Na2Si2O5 in the amorphous state, reaction Na-O + H2O → Na-OH + H-O of one molecule with one Na-O bond, at one typical 2.2 Å bond of the attacked NaO6 unit, leaving-group O attached to 1 Si and 3 Na, its other bonds at 93°, 103° and 124° to this one by rev-vdW-DF2 on r2SCAN+rVV10 geometries (remark: not checked against measurements; a learned potential made the glass; other bonds change too; the search is unsure in glasses with a metal) → energy of the molecule beside the bond before it reacts (relative to the free gas and the empty glass) -0.67 eV
polar orthorhombic Pca21 phase of HfO2 in which lanthanum replaces 6.25% of the cations, filling consecutive cation planes normal to c one at a time, and 1.56% of the oxygen atoms are removed for charge balance, Hf30La2O63 cell at its equilibrium lattice parameters by PBEsol (remark: not checked against measurements) → lattice constant a 5.249 Å, lattice constant b 5.052 Å, lattice constant c 5.074 Å